Simulation summary

compound & symmetry & system & measured & theory & remark & calculated band gap [eV] \\
\hline
tetragonal Au2 Ca1 Sc1 Ta1 & I$\bar{4}$m2 & - & - & WC & - & 0.00 \\
orthorhombic Cd1 P1 Sb1 & I2$_{1}$2$_{1}$2$_{1}$ & at the lattice parameters of CdAsP & - & HSEsol & - & 0.66 \\
stannite Cu$_{2}$CdSnTe$_{4}$ & - & - & - & DFT-HSE06 & - & 0.73 \\
orthorhombic Ca3 O4 V1 & Cmmm & - & - & DFT-HSE06 & not the ground state & 2.40 \\
cubic Cu1 La2 Si1 & Fm$\bar{3}$m & - & - & optB88-vdW & - & 0.00 \\
rhombohedral Al3 Ga1 In1 N5 & R3m & +1.5% isotropic strain within the (0001) plane & - & DFT-HSE06 & - & 2.49 \\
tetragonal Ge1 In4 S3 & I4/mmm & ε_[100] = -1%, uniaxial & - & DFT-HSE06 & - & 0.00 \\
trigonal silver aluminium sulfide (AgAlS$_{2}$) & P3m1 & -1% isotropic strain within the (10$\bar{1}$0) plane & unstrained AgAlS2 (chalcopyrite, I-42d): band gap 3.13 eV & B1WC & - & 2.91 \\